First-principles data

compound & space group & case & theory & remark & result \\
\hline
Sc$_5$Ga$_2$Si & Fmmm & - & HISS & - & DOS near E$_F$ (about ±0.4 eV) 0.612 states/eV per atom \\
Hf3Rh2PdAl3 & P31m & - & HSE06 hybrid DFT & - & DOS near E$_F$ (about ±0.4 eV) 0.356 states/eV per atom \\
CuGaSn$_3$O$_8$ & Cm & neutral V$_\text{O}$ (site 2 of 6), 26-atom cell & HSE06 hybrid DFT & - & DOS near E$_F$ (about ±0.4 eV) 0.000 states/eV per atom \\
Ta$_2$CS$_2$ & - & vanadium substitutional on Ta in a sheet, 1 in 14 & DFT (PBEsol) & - & DOS near E$_F$ (about ±0.4 eV) 0.271 states/eV per atom \\
Ti$_4$Fe$_5$Al & P4/mmm & neutral V$_\text{Fe}$ (next to 6 Fe and 8 Ti), 40-atom cell & DFT (PBEsol) & - & DOS near E$_F$ (about ±0.4 eV) 0.735 states/eV per atom \\
Ca$_2$MgRuO$_6$ & C2/m & - & r²SCAN+rVV10 & - & DOS near E$_F$ (about ±0.4 eV) 0.287 states/eV per atom; spin polarization near the Fermi level 98.43 %; largest local magnetic moment (spin contribution) 1.224 μ_B \\
IrCuAl$_2$ & Cmme & neutral Al$_\text{Cu}$, 32-atom cell & optB86b-vdW & - & DOS near E$_F$ (about ±0.4 eV) 0.239 states/eV per atom \\
Nb$_3$Te$_4$ & P6$_3$/m & S$_\text{Te}$ (6-fold site), 1 in 16 & r²SCAN+D3(BJ) & - & DOS near E$_F$ (about ±0.4 eV) 0.388 states/eV per atom \\
Zr6O3N & R3 & - & HSE06 hybrid DFT & - & DOS near E$_F$ (about ±0.4 eV) 0.297 states/eV per atom \\
CaPd2Sb & Pnma & - & HSEsol & - & DOS near E$_F$ (about ±0.4 eV) 0.236 states/eV per atom \\
Zr$_4$P$_3$S & R-3m & - & r²SCAN+SOC & - & DOS near E$_F$ (about ±0.4 eV) 0.434 states/eV per atom \\
Pd8Si2P & P-1 & neutral Si vacancy, 33-atom cell & DFT (PBEsol) & - & DOS near E$_F$ (about ±0.4 eV) 0.395 states/eV per atom \\
MgCuSb & Cmc2$_1$ & neutral Li$_\text{i}$, 24-atom cell & vdW-DF3-opt1 & - & DOS near E$_F$ (about ±0.4 eV) 0.213 states/eV per atom \\
MgYSn$_2$ & I-42m & - & DFT (PBEsol) & - & DOS near E$_F$ (about ±0.4 eV) 0.286 states/eV per atom \\
Hf5Te8 & C2/m & neutral Hf vacancy (site 1 of 3), 26-atom cell & DFT (PBEsol) & - & DOS near E$_F$ (about ±0.4 eV) 0.387 states/eV per atom \\
AgZn$_4$ & I4/mmm & - & AM05 & doubtful & DOS near E$_F$ (about ±0.4 eV) 0.254 states/eV per atom \\
La$_4$RuAu$_3$ & Pmm2 & - & vdW-DF-cx & - & DOS near E$_F$ (about ±0.4 eV) 0.751 states/eV per atom \\
Sc$_2$AuGa$_3$ & P3m1 & - & DFT (PBEsol) & - & DOS near E$_F$ (about ±0.4 eV) 0.346 states/eV per atom \\
Zr$_3$AlC$_2$ MAX phase & P6$_3$/mmc & Ga$_\text{Al}$, 1 in 6 & HSE06 hybrid DFT & - & DOS near E$_F$ (about ±0.4 eV) 0.222 states/eV per atom \\
PdIn$_6$ & P4/mmm & neutral In$_\text{i}$, 28-atom cell & DFT (PBEsol) & - & DOS near E$_F$ (about ±0.4 eV) 0.447 states/eV per atom \\
ScPt$_2$ & Fddd & Ni$_\text{Pt}$ (next to 6 Pt and 6 Sc), 1 in 16 & r2SCAN meta-GGA & - & DOS near E$_F$ (about ±0.4 eV) 0.349 states/eV per atom \\
PdAu$_4$Ag$_4$ & I4/mmm & Li$_\text{Ag}$, 1 in 12 & DFT-LDA & - & DOS near E$_F$ (about ±0.4 eV) 0.245 states/eV per atom \\
Au$_2$Cu$_2$SnBi & I4mm & Ni$_\text{Au}$ (next to 1 Au, 4 Bi, 4 Cu and 1 Sn), 1 in 10 & r2SCAN meta-GGA & - & DOS near E$_F$ (about ±0.4 eV) 0.336 states/eV per atom \\
TaPt2S2Se4 & Cm & neutral Pt vacancy (next to 1 S and 5 Se), 27-atom cell & DFT-LDA & - & DOS near E$_F$ (about ±0.4 eV) 0.357 states/eV per atom \\
La$_3$Ag$_3$Ga$_6$Al$_2$In & F222 & - & r2SCAN meta-GGA & - & DOS near E$_F$ (about ±0.4 eV) 0.261 states/eV per atom; alloy formation enthalpy from the I-4m2 parent compounds LaAgGa$_2$Al and LaAgGa$_2$In 0.255 meV/atom \\
HfMo$_2$CrN$_4$ & Pm & neutral Cr$_\text{Hf}$ (site 2 of 2), 32-atom cell & r2SCAN meta-GGA & - & DOS near E$_F$ (about ±0.4 eV) 0.279 states/eV per atom; spin polarization near the Fermi level -2.17 %; total spin magnetic moment of the cell 0.638 μ_B; largest local magnetic moment (spin contribution) 2.433 μ_B \\
Ti$_4$Ni$_7$Ge$_6$ & Im-3m & Zn$_\text{Ni}$ (6-fold site), 1 in 14 & r2SCAN meta-GGA & - & DOS near E$_F$ (about ±0.4 eV) 0.842 states/eV per atom \\
Ni$_3$InN & Pm-3m & - & optB88-vdW & - & DOS near E$_F$ (about ±0.4 eV) 0.454 states/eV per atom \\
6H-BaFeO3 & P63/mmc & Si substituting for O (site 1 of 2), 1 in 18 & DFT (PBEsol) & - & DOS near E$_F$ (about ±0.4 eV) 0.438 states/eV per atom; spin polarization near the Fermi level -37.03 %; total spin magnetic moment of the cell 17.56 μ_B; largest local magnetic moment (spin contribution) 3.038 μ_B \\
Rh3Bi2S2 & I213 & - & DFT (PBEsol) & - & DOS near E$_F$ (about ±0.4 eV) 0.502 states/eV per atom \\
V$_2$Pt$_3$Se$_5$Te$_5$ & P1 & neutral Te$_\text{i}$, 30-atom cell & HSE06+D3(BJ) & - & DOS near E$_F$ (about ±0.4 eV) 0.163 states/eV per atom; spin polarization near the Fermi level 1.38 %; total spin magnetic moment of the cell 4.92 μ_B; largest local magnetic moment (spin contribution) 1.590 μ_B \\
Rb$_2$TiF$_5$ & P4/mmm & - & WC & - & DOS near E$_F$ (about ±0.4 eV) 0.326 states/eV per atom; spin polarization near the Fermi level 99.48 %; largest local magnetic moment (spin contribution) 0.887 μ_B \\